Calculated properties

Within PET-OMat-S (machine-learned potential), a (010)-oriented surface of SnTa5 in Cmmm (20.5 Å film) is found to have a γ_surf of 2.8 J m⁻².

Within LDA, Pt2S2Se4Ta in Cm (remark: doubtful: it includes the strain energy of another functional's geometry) is found to have an E_f of -0.6 eV/atom.

Within r2SCAN+SOC, a (11-20)-oriented surface of C2InPTi4 in P-6m2 (7.8 Å film) (remark: doubtful: it includes the strain energy of another functional's geometry) is found to have a γ_surf of 2.3 J m⁻².

Within PET-OMat-S+D3(BJ) (machine-learned potential), a neutral Mg-on-Ca antisite in Rb2CaMgSb2 in P-4m2 (24-atom cell, from the pure elements) is found to have a ΔEf of 0.8 eV.

B substituting for Si in Zn2SiO4-V in Imma (1 in 4) was studied in SevenNet-l3i5+D3(BJ) (machine-learned potential), where its substitution energy equals 3.5 eV.

Ca2HfO6Pb in P2_1/c was studied in HISS, where its computed E_gap equals 4.8 eV.

Within r2SCAN+D3(BJ), a two-dimensional (2D) nanosheet of Se4TeZr in C2/m (1 layer) is found to have an E_f of -0.7 eV/atom.

Co3PdZr2Si4 in C222 was studied in r²SCAN, where its mean interatomic distance between palladium and its 4 nearest neighbouring atoms equals 2.349 angstrom.

A (001)-oriented surface of Ge2LaPt in Cmcm (6.6 Å film) was studied in HSE, where its computed E_gap equals 0.0 eV.

Within TASK, a sheet of AcSbOSe2 in P4/nmm (1 layer) is found to have an E_vac − E_VBM of 5.0 eV.

Within rev-vdW-DF2, a (100)-oriented surface of Ge2MoZr2 in P4/mbm (10.2 Å film) (remark: doubtful: it includes the strain energy of another functional's geometry) is found to have a γ_surf of 2.3 J m⁻².

Within r²SCAN, the (111) surface of Rb2ReI6 in Fm-3m (13.0 Å film) (remark: not the ground state) is found to have a CBM depth below vacuum of 4.2 eV.

Neutral antisite Cu on the Pd sublattice (12-fold site) in AsCuPd5 in P4/mmm (28-atom cell) was studied in HSE, where its electronic density of states near the Fermi level (within about 0.4 eV) equals 0.333 states/eV per atom.

Within GGA-PBEsol, Ag3Al in C2/c is found to have an electronic density of states near the Fermi level (within about 0.2 eV) of 0.270 states/eV per atom.

Within DSH, HfO3Sr in Cmcm is found to have a computed largest gap near EF of 6.807 eV and a computed energy separation between the highest filled and lowest empty states of 6.807 eV. Experiment gives HfO3Sr (cubic perovskite, Pm-3m) a band gap of 6.1 eV.

A neutral Ba vacancy defect (7-fold site) in Ba4BiI5 in Immm (30-atom cell) was studied in r²SCAN (remark: doubtful), where its largest local magnetic moment (spin contribution) equals 0.617 μ_B.